Relaxed structures from a DFT study of aniline adsorbed on fluorinated anatase TiO2(001), with 4.7 terminal F per nm²

They can include metastable forms and reference structures, such as a clean host or a free molecule. Learned potentials proposed many of the starting structures, and made any amorphous part.

A slab (C6F12H7NO66Ti36), relaxed in r2SCAN+rVV10 with the first 57 atoms held:
128
Lattice="11.3252 0 0 0 11.3252 0 0 0 31" pbc="T T F"
F 3.768 4.335 5.008
F 7.544 4.325 5
F 11.319 4.337 5.009
F 3.769 6.906 5.009
F 7.546 6.896 5.016
F 11.319 6.907 5.008
O 3.77 1.609 5.82
O 7.545 1.607 5.821
O 11.318 1.609 5.819
O 3.769 9.633 5.819
O 7.543 9.63 5.817
O 11.322 9.633 5.818
Ti 3.769 3.296 6.407
Ti 7.545 3.295 6.405
Ti 11.319 3.296 6.407
Ti 3.769 7.946 6.407
Ti 7.545 7.944 6.408
Ti 11.32 7.946 6.406
Ti 3.769 11.283 6.59
Ti 7.544 11.28 6.59
Ti 11.319 11.283 6.589
O 1.882 3.5 6.858
O 5.658 3.503 6.857
O 9.432 3.503 6.857
O 1.882 7.74 6.858
O 5.657 7.74 6.858
O 9.433 7.743 6.859
O 1.882 11.284 6.949
O 5.657 11.283 6.949
O 9.432 11.28 6.949
O 3.77 3.715 8.383
O 7.545 3.715 8.383
O 11.32 3.714 8.383
O 3.77 7.529 8.384
O 7.545 7.529 8.384
O 11.32 7.528 8.384
O 3.769 11.283 8.504
O 7.545 11.282 8.504
O 11.319 11.285 8.504
Ti 1.884 3.74 8.813
Ti 5.659 3.74 8.813
Ti 9.433 3.74 8.813
Ti 1.882 7.504 8.814
Ti 5.657 7.505 8.814
Ti 9.433 7.505 8.814
Ti 1.882 11.285 8.899
Ti 5.657 11.286 8.899
Ti 9.432 11.286 8.899
O 1.883 5.622 9.229
O 5.657 5.622 9.229
O 9.433 5.622 9.229
O 1.882 1.847 9.27
O 5.657 1.847 9.27
O 9.431 1.847 9.27
O 1.881 9.396 9.271
O 5.657 9.396 9.271
O 9.433 9.396 9.272
O 1.921 3.743 10.796
O 5.664 3.738 10.802
O 9.397 3.738 10.799
O 1.882 7.497 10.848
O 5.654 7.503 10.848
O 9.442 7.501 10.846
O 1.899 11.293 10.862
O 5.647 11.287 10.858
O 9.432 11.29 10.858
Ti 1.889 1.864 11.195
Ti 5.658 1.867 11.194
Ti 9.436 1.864 11.194
Ti 5.671 5.629 11.247
Ti 1.886 5.621 11.258
Ti 9.429 5.625 11.251
Ti 1.863 9.37 11.298
Ti 5.647 9.378 11.291
Ti 9.464 9.373 11.294
O 7.544 1.838 11.589
O 0 1.906 11.581
O 3.776 1.871 11.597
O 11.321 5.517 11.647
O 3.781 5.575 11.686
O 7.538 5.578 11.662
O 3.768 9.414 11.727
O 7.54 9.418 11.721
O 0 9.452 11.68
O 9.434 1.887 13.149
O 1.889 1.927 13.154
O 5.663 1.888 13.156
O 5.68 5.437 13.217
O 1.898 5.469 13.232
O 9.406 5.502 13.197
O 9.437 9.547 13.255
O 1.885 9.558 13.273
O 5.649 9.588 13.263
Ti 7.55 1.844 13.488
Ti 0 1.938 13.479
Ti 3.772 1.894 13.501
Ti 3.78 5.228 13.641
Ti 11.321 5.452 13.628
F 0.082 7.41 13.604
Ti 7.542 5.198 13.652
Ti 3.762 9.843 13.705
Ti 7.549 9.81 13.674
Ti 11.322 9.726 13.756
O 0.006 0.17 14.075
O 11.303 3.674 14.117
O 3.759 0.223 14.236
O 7.556 0.184 14.245
O 7.57 3.521 14.243
O 3.788 3.555 14.277
F 3.859 6.374 14.965
F 7.639 6.143 15.145
F 7.554 8.757 15.079
F 3.744 8.928 15.204
F 11.223 9.159 15.45
H 10.506 6.982 15.638
N 10.673 5.977 15.667
H 9.803 5.51 15.903
H 1.452 7.497 16.228
C 0.417 5.642 16.563
C 1.465 6.54 16.736
H 10.933 3.709 17.039
C 0.428 4.4 17.194
C 2.528 6.19 17.559
H 3.349 6.884 17.678
C 1.494 4.064 18.012
C 2.547 4.957 18.196
H 1.504 3.101 18.508
H 3.38 4.688 18.833

A slab (C6F12H7NO66Ti36), relaxed in r2SCAN+rVV10 with the first 57 atoms held:
128
Lattice="11.3252 0 0 0 11.3252 0 0 0 31" pbc="T T F"
F 3.768 4.335 5.008
F 7.544 4.325 5
F 11.319 4.337 5.009
F 3.769 6.906 5.009
F 7.546 6.896 5.016
F 11.319 6.907 5.008
O 3.77 1.609 5.82
O 7.545 1.607 5.821
O 11.318 1.609 5.819
O 3.769 9.633 5.819
O 7.543 9.63 5.817
O 11.322 9.633 5.818
Ti 3.769 3.296 6.407
Ti 7.545 3.295 6.405
Ti 11.319 3.296 6.407
Ti 3.769 7.946 6.407
Ti 7.545 7.944 6.408
Ti 11.32 7.946 6.406
Ti 3.769 11.283 6.59
Ti 7.544 11.28 6.59
Ti 11.319 11.283 6.589
O 1.882 3.5 6.858
O 5.658 3.503 6.857
O 9.432 3.503 6.857
O 1.882 7.74 6.858
O 5.657 7.74 6.858
O 9.433 7.743 6.859
O 1.882 11.284 6.949
O 5.657 11.283 6.949
O 9.432 11.28 6.949
O 3.77 3.715 8.383
O 7.545 3.715 8.383
O 11.32 3.714 8.383
O 3.77 7.529 8.384
O 7.545 7.529 8.384
O 11.32 7.528 8.384
O 3.769 11.283 8.504
O 7.545 11.282 8.504
O 11.319 11.285 8.504
Ti 1.884 3.74 8.813
Ti 5.659 3.74 8.813
Ti 9.433 3.74 8.813
Ti 1.882 7.504 8.814
Ti 5.657 7.505 8.814
Ti 9.433 7.505 8.814
Ti 1.882 11.285 8.899
Ti 5.657 11.286 8.899
Ti 9.432 11.286 8.899
O 1.883 5.622 9.229
O 5.657 5.622 9.229
O 9.433 5.622 9.229
O 1.882 1.847 9.27
O 5.657 1.847 9.27
O 9.431 1.847 9.27
O 1.881 9.396 9.271
O 5.657 9.396 9.271
O 9.433 9.396 9.272
O 1.896 3.737 10.81
O 5.649 3.742 10.804
O 9.432 3.739 10.807
O 1.885 7.506 10.847
O 5.654 7.499 10.849
O 9.439 7.503 10.846
O 1.926 11.286 10.85
O 5.658 11.291 10.857
O 9.394 11.291 10.851
Ti 1.888 1.869 11.195
Ti 5.656 1.867 11.194
Ti 9.435 1.87 11.194
Ti 1.859 5.629 11.28
Ti 5.649 5.62 11.271
Ti 9.469 5.628 11.277
Ti 1.892 9.377 11.275
Ti 5.667 9.368 11.268
Ti 9.425 9.374 11.27
O -0.001 1.82 11.583
O 3.775 1.868 11.597
O 7.543 1.893 11.589
O 0 5.551 11.654
O 3.769 5.585 11.704
O 7.543 5.582 11.7
O 3.781 9.427 11.713
O 7.533 9.431 11.682
O 11.323 9.495 11.658
O 1.887 1.808 13.156
O 9.433 1.843 13.151
O 5.661 1.863 13.156
O 5.652 5.414 13.233
O 1.884 5.458 13.242
O 9.441 5.473 13.234
O 9.402 9.503 13.219
O 1.901 9.519 13.268
O 5.678 9.546 13.254
Ti 3.77 1.836 13.5
Ti 11.324 1.782 13.48
Ti 7.549 1.879 13.487
F 0.064 7.576 13.552
Ti 11.322 9.572 13.631
Ti 3.763 5.19 13.676
Ti 7.552 5.223 13.651
Ti -0.001 5.326 13.747
Ti 3.782 9.8 13.678
Ti 7.539 9.828 13.674
O 11.301 0.025 14.091
O 0.004 3.551 14.073
O 7.556 0.193 14.218
O 3.792 0.165 14.254
O 3.753 3.499 14.256
O 7.563 3.535 14.258
F 7.542 6.337 15.01
F 3.754 6.193 15.116
F 3.852 8.765 15.092
F 7.667 8.948 15.209
F 11.259 5.895 15.445
H 10.744 7.953 15.638
N 10.711 8.974 15.663
H 9.747 9.254 15.83
H 1.707 7.903 16.36
C 0.3 9.508 16.628
C 1.497 8.841 16.863
H 10.41 11.228 17.053
C 0.02 10.718 17.256
C 2.423 9.397 17.736
H 3.361 8.884 17.906
C 0.949 11.259 18.131
C 2.153 10.603 18.37
H 0.734 0.873 18.625
H 2.878 11.034 19.049

A slab (C6F12H7NO66Ti36), relaxed in r2SCAN+rVV10 with the first 57 atoms held:
128
Lattice="11.3252 0 0 0 11.3252 0 0 0 31" pbc="T T F"
F 3.768 4.335 5.008
F 7.544 4.325 5
F 11.319 4.337 5.009
F 3.769 6.906 5.009
F 7.546 6.896 5.016
F 11.319 6.907 5.008
O 3.77 1.609 5.82
O 7.545 1.607 5.821
O 11.318 1.609 5.819
O 3.769 9.633 5.819
O 7.543 9.63 5.817
O 11.322 9.633 5.818
Ti 3.769 3.296 6.407
Ti 7.545 3.295 6.405
Ti 11.319 3.296 6.407
Ti 3.769 7.946 6.407
Ti 7.545 7.944 6.408
Ti 11.32 7.946 6.406
Ti 3.769 11.283 6.59
Ti 7.544 11.28 6.59
Ti 11.319 11.283 6.589
O 1.882 3.5 6.858
O 5.658 3.503 6.857
O 9.432 3.503 6.857
O 1.882 7.74 6.858
O 5.657 7.74 6.858
O 9.433 7.743 6.859
O 1.882 11.284 6.949
O 5.657 11.283 6.949
O 9.432 11.28 6.949
O 3.77 3.715 8.383
O 7.545 3.715 8.383
O 11.32 3.714 8.383
O 3.77 7.529 8.384
O 7.545 7.529 8.384
O 11.32 7.528 8.384
O 3.769 11.283 8.504
O 7.545 11.282 8.504
O 11.319 11.285 8.504
Ti 1.884 3.74 8.813
Ti 5.659 3.74 8.813
Ti 9.433 3.74 8.813
Ti 1.882 7.504 8.814
Ti 5.657 7.505 8.814
Ti 9.433 7.505 8.814
Ti 1.882 11.285 8.899
Ti 5.657 11.286 8.899
Ti 9.432 11.286 8.899
O 1.883 5.622 9.229
O 5.657 5.622 9.229
O 9.433 5.622 9.229
O 1.882 1.847 9.27
O 5.657 1.847 9.27
O 9.431 1.847 9.27
O 1.881 9.396 9.271
O 5.657 9.396 9.271
O 9.433 9.396 9.272
O 1.868 3.737 10.811
O 5.656 3.739 10.807
O 9.441 3.742 10.805
O 1.879 7.506 10.847
O 5.649 7.503 10.846
O 9.434 7.499 10.849
O 1.838 11.286 10.85
O 5.694 11.291 10.851
O 9.429 11.291 10.857
Ti 1.875 1.87 11.195
Ti 5.653 1.87 11.194
Ti 9.431 1.867 11.194
Ti 1.904 5.63 11.281
Ti 5.621 5.628 11.277
Ti 9.44 5.62 11.272
Ti 1.871 9.377 11.275
Ti 5.663 9.374 11.27
Ti 9.42 9.368 11.267
O 3.764 1.818 11.583
O 7.545 1.893 11.589
O 11.313 1.866 11.597
O 3.763 5.552 11.656
O 7.546 5.582 11.701
O 11.32 5.585 11.706
O 7.554 9.429 11.682
O 11.307 9.426 11.711
O 3.765 9.494 11.659
O 1.875 1.806 13.155
O 5.655 1.843 13.151
O 9.427 1.861 13.156
O 9.438 5.416 13.235
O 1.879 5.459 13.245
O 5.648 5.473 13.234
O 5.685 9.504 13.22
O 1.862 9.525 13.266
O 9.409 9.552 13.251
Ti 3.764 1.78 13.48
Ti 11.317 1.833 13.501
Ti 7.539 1.878 13.488
F 3.695 7.581 13.563
Ti 3.765 9.572 13.633
Ti 0.001 5.188 13.679
Ti 7.537 5.223 13.652
Ti 3.765 5.323 13.747
Ti 7.548 9.828 13.673
Ti 11.306 9.8 13.674
O 3.787 0.027 14.096
O 3.759 3.549 14.073
O 7.53 0.193 14.219
O 11.296 0.164 14.257
O 0.011 3.496 14.255
O 7.526 3.534 14.259
F 7.545 6.334 15.012
F 0.011 6.178 15.128
F 11.233 8.748 15.074
F 7.427 8.945 15.206
F 3.842 5.889 15.446
H 4.414 7.968 15.631
N 4.379 8.988 15.666
H 5.317 9.33 15.86
H 2.132 7.742 16.327
C 3.409 9.449 16.616
C 2.265 8.691 16.836
H 4.481 11.258 17.058
C 3.587 10.676 17.25
C 1.291 9.169 17.704
H 0.394 8.585 17.86
C 2.61 11.14 18.117
C 1.46 10.389 18.344
H 2.747 0.766 18.616
H 0.697 10.76 19.018

A slab (C6F12H7NO66Ti36), relaxed in r2SCAN+rVV10 with the first 57 atoms held:
128
Lattice="11.3252 0 0 0 11.3252 0 0 0 31" pbc="T T F"
F 3.768 4.335 5.008
F 7.544 4.325 5
F 11.319 4.337 5.009
F 3.769 6.906 5.009
F 7.546 6.896 5.016
F 11.319 6.907 5.008
O 3.77 1.609 5.82
O 7.545 1.607 5.821
O 11.318 1.609 5.819
O 3.769 9.633 5.819
O 7.543 9.63 5.817
O 11.322 9.633 5.818
Ti 3.769 3.296 6.407
Ti 7.545 3.295 6.405
Ti 11.319 3.296 6.407
Ti 3.769 7.946 6.407
Ti 7.545 7.944 6.408
Ti 11.32 7.946 6.406
Ti 3.769 11.283 6.59
Ti 7.544 11.28 6.59
Ti 11.319 11.283 6.589
O 1.882 3.5 6.858
O 5.658 3.503 6.857
O 9.432 3.503 6.857
O 1.882 7.74 6.858
O 5.657 7.74 6.858
O 9.433 7.743 6.859
O 1.882 11.284 6.949
O 5.657 11.283 6.949
O 9.432 11.28 6.949
O 3.77 3.715 8.383
O 7.545 3.715 8.383
O 11.32 3.714 8.383
O 3.77 7.529 8.384
O 7.545 7.529 8.384
O 11.32 7.528 8.384
O 3.769 11.283 8.504
O 7.545 11.282 8.504
O 11.319 11.285 8.504
Ti 1.884 3.74 8.813
Ti 5.659 3.74 8.813
Ti 9.433 3.74 8.813
Ti 1.882 7.504 8.814
Ti 5.657 7.505 8.814
Ti 9.433 7.505 8.814
Ti 1.882 11.285 8.899
Ti 5.657 11.286 8.899
Ti 9.432 11.286 8.899
O 1.883 5.622 9.229
O 5.657 5.622 9.229
O 9.433 5.622 9.229
O 1.882 1.847 9.27
O 5.657 1.847 9.27
O 9.431 1.847 9.27
O 1.881 9.396 9.271
O 5.657 9.396 9.271
O 9.433 9.396 9.272
O 1.896 3.737 10.809
O 5.655 3.741 10.802
O 9.43 3.739 10.807
O 1.892 7.507 10.845
O 5.656 7.5 10.848
O 9.432 7.505 10.845
O 1.929 11.286 10.852
O 5.655 11.29 10.86
O 9.395 11.291 10.851
Ti 1.888 1.87 11.195
Ti 5.658 1.866 11.194
Ti 9.435 1.87 11.195
Ti 1.856 5.628 11.277
Ti 5.654 5.618 11.269
Ti 9.47 5.628 11.276
Ti 1.9 9.375 11.273
Ti 5.663 9.366 11.271
Ti 9.422 9.375 11.27
O -0.001 1.828 11.582
O 3.776 1.88 11.596
O 7.543 1.89 11.59
O 0 5.556 11.646
O 0.002 9.487 11.644
O 3.772 5.584 11.699
O 7.546 5.584 11.698
O 3.784 9.431 11.72
O 7.529 9.437 11.692
O 1.889 1.821 13.154
O 9.432 1.839 13.152
O 5.661 1.866 13.156
O 5.657 5.403 13.224
O 1.884 5.461 13.236
O 9.441 5.472 13.234
O 9.405 9.505 13.22
O 1.903 9.495 13.272
O 5.674 9.517 13.275
Ti 11.324 1.79 13.478
Ti 3.77 1.851 13.498
Ti 7.549 1.875 13.489
F 0.028 7.567 13.546
Ti 7.555 5.219 13.649
Ti 0.002 9.57 13.61
Ti 3.764 5.199 13.662
Ti 3.784 9.801 13.697
Ti 7.541 9.82 13.682
Ti 0 5.338 13.75
O 11.315 0.021 14.052
O 0 3.56 14.068
O 3.789 0.17 14.238
O 7.548 0.187 14.219
O 3.755 3.509 14.26
O 7.565 3.531 14.259
F 7.533 6.334 15.006
F 3.777 6.253 15.062
F 3.798 8.841 15.171
F 7.707 8.942 15.218
F 11.307 5.893 15.451
H 9.794 8.943 15.723
N 10.813 8.985 15.681
H 11.158 8.028 15.774
H 1.946 8.882 16.674
C 0.04 9.878 16.654
H 9.579 11.06 16.792
C 1.364 9.719 17.043
C 10.61 10.951 17.113
C 1.94 10.657 17.891
C 11.194 0.555 17.961
H 2.974 10.537 18.188
C 1.199 0.415 18.347
H 10.609 1.392 18.321
H 1.65 1.148 19.003

A slab (C6F12H7NO66Ti36), relaxed in r2SCAN+rVV10 with the first 57 atoms held:
128
Lattice="11.3252 0 0 0 11.3252 0 0 0 31" pbc="T T F"
F 3.768 4.335 5.008
F 7.544 4.325 5
F 11.319 4.337 5.009
F 3.769 6.906 5.009
F 7.546 6.896 5.016
F 11.319 6.907 5.008
O 3.77 1.609 5.82
O 7.545 1.607 5.821
O 11.318 1.609 5.819
O 3.769 9.633 5.819
O 7.543 9.63 5.817
O 11.322 9.633 5.818
Ti 3.769 3.296 6.407
Ti 7.545 3.295 6.405
Ti 11.319 3.296 6.407
Ti 3.769 7.946 6.407
Ti 7.545 7.944 6.408
Ti 11.32 7.946 6.406
Ti 3.769 11.283 6.59
Ti 7.544 11.28 6.59
Ti 11.319 11.283 6.589
O 1.882 3.5 6.858
O 5.658 3.503 6.857
O 9.432 3.503 6.857
O 1.882 7.74 6.858
O 5.657 7.74 6.858
O 9.433 7.743 6.859
O 1.882 11.284 6.949
O 5.657 11.283 6.949
O 9.432 11.28 6.949
O 3.77 3.715 8.383
O 7.545 3.715 8.383
O 11.32 3.714 8.383
O 3.77 7.529 8.384
O 7.545 7.529 8.384
O 11.32 7.528 8.384
O 3.769 11.283 8.504
O 7.545 11.282 8.504
O 11.319 11.285 8.504
Ti 1.884 3.74 8.813
Ti 5.659 3.74 8.813
Ti 9.433 3.74 8.813
Ti 1.882 7.504 8.814
Ti 5.657 7.505 8.814
Ti 9.433 7.505 8.814
Ti 1.882 11.285 8.899
Ti 5.657 11.286 8.899
Ti 9.432 11.286 8.899
O 1.883 5.622 9.229
O 5.657 5.622 9.229
O 9.433 5.622 9.229
O 1.882 1.847 9.27
O 5.657 1.847 9.27
O 9.431 1.847 9.27
O 1.881 9.396 9.271
O 5.657 9.396 9.271
O 9.433 9.396 9.272
O 1.889 3.744 10.81
O 5.656 3.744 10.806
O 9.433 3.736 10.808
O 1.831 7.502 10.831
O 5.705 7.5 10.834
O 9.434 7.504 10.849
O 1.915 11.284 10.865
O 5.631 11.285 10.867
O 9.429 11.29 10.853
Ti 1.923 1.866 11.212
Ti 5.624 1.865 11.211
Ti 9.434 1.867 11.199
Ti 1.857 5.633 11.249
Ti 5.681 5.627 11.248
Ti 9.433 5.631 11.253
Ti 1.891 9.368 11.281
Ti 5.649 9.365 11.282
Ti 9.428 9.382 11.28
O 0.007 1.844 11.591
O 3.775 1.894 11.631
O 7.538 1.853 11.595
O 3.768 5.65 11.643
O 7.561 5.566 11.676
O 11.304 5.558 11.671
O 3.77 9.337 11.686
O 7.545 9.433 11.707
O 11.315 9.437 11.705
O 9.437 1.84 13.157
O 1.894 1.873 13.169
O 5.653 1.902 13.174
O 1.852 5.55 13.205
O 5.68 5.496 13.198
O 9.437 5.488 13.234
O 1.877 9.47 13.248
O 9.429 9.59 13.244
O 5.66 9.47 13.255
Ti 0.013 1.838 13.481
Ti 7.542 1.852 13.488
Ti 3.78 1.903 13.608
Ti 3.767 5.353 13.58
Ti 7.551 5.216 13.668
Ti 11.314 5.215 13.668
Ti 3.768 9.722 13.699
Ti 7.537 9.807 13.685
Ti 11.323 9.798 13.675
O 3.762 0.098 14.031
O 3.726 3.677 14.066
O 0.033 0.171 14.243
O 7.503 0.182 14.238
O 7.567 3.529 14.239
O 11.321 3.527 14.216
F 3.79 6.495 14.934
F 7.524 6.206 15.112
F 7.58 8.811 15.122
F 11.29 8.76 15.086
F 0.007 6.135 15.173
F 3.745 9.015 15.313
H 4.993 0.881 16.111
H 2.509 0.803 16.184
C 4.427 1.789 16.275
C 3.024 1.742 16.353
C 5.075 2.983 16.619
H 6.158 3.027 16.622
H 1.211 2.835 16.712
C 2.294 2.873 16.67
C 2.946 4.095 16.922
C 4.357 4.115 16.935
H 1.265 5.253 16.91
H 2.713 6.108 17.054
H 4.869 5.042 17.165
N 2.236 5.228 17.176
